Calculated properties

orthorhombic SnWO5 (space group Pmc21), +2% uniaxial strain along [001], other dimensions held by PBEsol => effective mass of electrons 1.26 mₑ
monoclinic Cd3ZnSe2Te2 (space group Cm), -3% uniaxial strain along [001], other dimensions held by GLLB-SC => effective mass of electrons 0.09 mₑ
Sc2Se2Te, sheet by PBE => effective mass of electrons 0.55 mₑ
PbCd5S2Se4 (space group Cm), +1.5% uniaxial strain along [010] by LDA => effective mass of electrons 0.18 mₑ
orthorhombic sodium oxide (space group Pnma), +3% uniaxial strain along [100], other dimensions held by PBE => effective mass of electrons 0.29 mₑ
BaAl2HfO6 (space group P4/mmm) by optB88-vdW => effective mass of electrons 0.57 mₑ
tetragonal Ca2HfZrO6 (space group P4/mmm), on the lattice of Sr2HfZrO6 by LDA => effective mass of electrons 0.50 mₑ
orthorhombic WMoO6 (space group Pmm2) by PBE (remark: doubtful: the gap is so narrow that the bands may be inverted) => effective mass of electrons 0.23 mₑ
hexagonal WMoS4 (space group P-6m2), +2% uniaxial strain along [11-20] by PBE+D3(BJ) (remark: doubtful) => effective mass of electrons 0.60 mₑ
tetragonal silver aluminum telluride (space group I-42d) by PBE+D3(BJ) => effective mass of electrons 0.12 mₑ
ZrGeO4 (space group R-3m) by r2SCAN => effective mass of electrons 0.73 mₑ
rhombohedral H2SnMoO6 (space group R-3) by PBE => effective mass of electrons 1.01 mₑ